We ran r2SCAN on PtAgAu (C2/m) and found that its Pt 5d PDOS per atom integrated over occupied states is 9.2, its band center ε_5d − EF of occupied Pt states is -2.42 eV, its Ag 4d PDOS per atom integrated over occupied states is 9.8, its band center ε_4d − EF of occupied Ag states is -4.46 eV, its Au 5d PDOS per atom integrated over occupied states is 9.7 and its band center ε_5d − EF of occupied Au states is -4.23 eV. When Cs2HgCdCl6 (Fm-3m, no. 225) is calculated with r²SCAN+rVV10, the Cs 5p PDOS per atom integrated over occupied states is 6.0, the cesium 5p band centre (filled states only, valence band top at zero) is -6.35 eV, the Hg 5d PDOS per atom integrated over occupied states is 10, the mercury 5d band centre (filled states only, valence band top at zero) is -5.50 eV, the Cd 4d PDOS per atom integrated over occupied states is 10 and the cadmium 4d band centre (filled states only, valence band top at zero) is -7.16 eV. We ran r²SCAN+rVV10 on KNp2S4 (P2/m, no. 10) and found that its K 3p PDOS per atom integrated over occupied states is 6.0, its band center ε_3p − EF of occupied K states is -14.29 eV, its Np 6d PDOS per atom integrated over occupied states is 2.1, its Np 5f PDOS per atom integrated over occupied states is 4.0, its band center ε_5f − EF of occupied Np states is -1.18 eV and its S 3p PDOS per atom integrated over occupied states is 4.6. We ran r2SCAN on HfZrCSb (P-6m2, no. 187) and found that its Hf 5d PDOS per atom integrated over occupied states is 3.0, its Zr 4d PDOS per atom integrated over occupied states is 3.0, its band center ε_4d − EF of occupied Zr states is -2.84 eV, its C 2p PDOS per atom integrated over occupied states is 3.3, its band center ε_2p − EF of occupied C states is -3.52 eV and its Sb 5s PDOS per atom integrated over occupied states is 1.6. We ran r2SCAN on Rb2CeNpN4 (P2/m, no. 10) and found that its Rb 4p PDOS per atom integrated over occupied states is 5.9, its rubidium 4p band centre (filled states only, valence band top at zero) is -12.10 eV, its Ce 5d PDOS per atom integrated over occupied states is 1.7, its cerium 5d band centre (filled states only, valence band top at zero) is -2.49 eV, its Ce 4f PDOS per atom integrated over occupied states is 1.0 and its cerium 4f band centre (filled states only, valence band top at zero) is -1.16 eV. When BaBi2B4O10 (P21/c, no. 14) is calculated with r2SCAN, the B 2p PDOS per atom integrated over occupied states is 1.0, the boron 2p band centre (filled states only, valence band top at zero) is -5.36 eV, the O 2p PDOS per atom integrated over occupied states is 5.0 and the oxygen 2p band centre (filled states only, valence band top at zero) is -3.03 eV. When AgHgBr3 (Cmc21, no. 36) is calculated with r²SCAN+rVV10, the Ag 4d PDOS per atom integrated over occupied states is 9.9, the silver 4d band centre (filled states only, valence band top at zero) is -2.24 eV, the Hg 5d PDOS per atom integrated over occupied states is 10, the mercury 5d band centre (filled states only, valence band top at zero) is -6.54 eV, the Br 4p PDOS per atom integrated over occupied states is 5.5 and the bromine 4p band centre (filled states only, valence band top at zero) is -2.58 eV. When LiVMoO6 (Cm, no. 8) is calculated with r2SCAN, the V 3d PDOS per atom integrated over occupied states is 2.9, the vanadium 3d band centre (filled states only, valence band top at zero) is -2.81 eV, the Mo 4d PDOS per atom integrated over occupied states is 3.3, the molybdenum 4d band centre (filled states only, valence band top at zero) is -4.17 eV, the O 2p PDOS per atom integrated over occupied states is 4.7 and the oxygen 2p band centre (filled states only, valence band top at zero) is -2.21 eV. We ran r²SCAN+rVV10 on Al2AsSe4 (P4/nnc, no. 126) and found that its Al 3p PDOS per atom integrated over occupied states is 1.7, its As 4s PDOS per atom integrated over occupied states is 1.9, its arsenic 4s band centre (filled states only, valence band top at zero) is -9.73 eV, its As 4p PDOS per atom integrated over occupied states is 2.8, its Se 4p PDOS per atom integrated over occupied states is 4.5 and its selenium 4p band centre (filled states only, valence band top at zero) is -2.40 eV. We ran r2SCAN on ScAs (P63/mmc) and found that its Sc 3d PDOS per atom integrated over occupied states is 1.7, its As 4s PDOS per atom integrated over occupied states is 1.6, its band center ε_4s − EF of occupied As states is -10.67 eV, its As 4p PDOS per atom integrated over occupied states is 4.1 and its band center ε_4p − EF of occupied As states is -2.61 eV. When BaAu2Te2 (Pnma, no. 62) is calculated with r²SCAN+rVV10, the Te 5p PDOS per atom integrated over occupied states is 4.8 and the tellurium 5p band centre (filled states only, valence band top at zero) is -3.16 eV. When HfZrBi (I4mm, no. 107) is calculated with r2SCAN, the Hf 5d PDOS per atom integrated over occupied states is 3.0, the band center ε_5d − EF of occupied Hf states is -1.99 eV, the Zr 4d PDOS per atom integrated over occupied states is 3.2, the band center ε_4d − EF of occupied Zr states is -1.88 eV, the Bi 6s PDOS per atom integrated over occupied states is 1.6 and the band center ε_6s − EF of occupied Bi states is -11.91 eV.